DFT results

an antiparallel bilayer of SnS2 on ZrS2 in AbC BaC stacking, sites lettered from the bottom, anions in capitals, strained to a common lattice by optB86b-vdW (remark: not checked against measurements; sensitive to the choice of valence shells) -> total energy relative to the AbC AcB stacking 13.60 meV per unit cell, interlayer gap Δz between the interfacial atomic planes 3.021 Å
antiparallel-stacked bilayer ZrSe₂ (AbC CbA), site order: bottom to top, uppercase = anion by r2SCAN+rVV10 (remark: not checked against measurements) -> total energy relative to the AbC AcB stacking 68.98 meV per unit cell, interlayer gap Δz between the interfacial atomic planes 3.686 Å
an antiparallel bilayer of SnSe2 with its upper layer shifted 5/12 of the cell's long diagonal from AbC CbA stacking, sites lettered from the bottom, anions in capitals, AbC AcB is at 1/3 by r2SCAN+rVV10 (remark: not checked against measurements) -> total energy relative to the AbC AcB stacking 11.22 meV per unit cell, interlayer gap Δz between the interfacial atomic planes 3.185 Å, ΔV (top vacuum − bottom vacuum) 12.7 mV
antiparallel-stacked bilayer HfSe₂ (AbC CbA), biaxial strain ε = +2%, site order: bottom to top, uppercase = anion by rev-vdW-DF2 (remark: not checked against measurements; sensitive to the choice of valence shells) -> total energy relative to the AbC AcB stacking 68.45 meV per unit cell, interlayer gap Δz between the interfacial atomic planes 3.639 Å
an antiparallel bilayer of PtS2 on HfS2 with its upper layer shifted 5/12 of the cell's long diagonal from AbC CbA stacking, sites lettered from the bottom, anions in capitals, strained to a common lattice, AbC AcB is at 1/3 by r2SCAN+rVV10 (remark: not checked against measurements) -> total energy relative to the AbC AcB stacking 10.04 meV per unit cell, interlayer gap Δz between the interfacial atomic planes 3.079 Å, ΔV (top vacuum − bottom vacuum) -36.7 mV
an antiparallel bilayer of PtSe2 on ZrS2 with its upper layer shifted 1/6 of the cell's long diagonal from AbC CbA stacking, sites lettered from the bottom, anions in capitals, strained to a common lattice, AbC AcB is at 1/3 by r2SCAN+rVV10 (remark: not checked against measurements) -> total energy relative to the AbC AcB stacking 48.76 meV per unit cell, interlayer gap Δz between the interfacial atomic planes 3.402 Å, ΔV (top vacuum − bottom vacuum) 124.4 mV
an antiparallel bilayer of HfSe2 on ZrSe2 in AbC BaC stacking, sites lettered from the bottom, anions in capitals, strained to a common lattice by rev-vdW-DF2 (remark: not checked against measurements; sensitive to the choice of valence shells) -> total energy relative to the AbC AcB stacking 2.82 meV per unit cell, interlayer gap Δz between the interfacial atomic planes 3.096 Å
antiparallel bilayer of PtSe2 with its upper layer shifted 1/6 of the cell's long diagonal from AbC CbA stacking, at +4% biaxial strain, sites lettered from the bottom, anions in capitals, AbC AcB is at 1/3 by r2SCAN+rVV10 (remark: not checked against measurements) -> total energy relative to the AbC AcB stacking 97.60 meV per unit cell, interlayer gap Δz between the interfacial atomic planes 3.402 Å, ΔV (top vacuum − bottom vacuum) 13.6 mV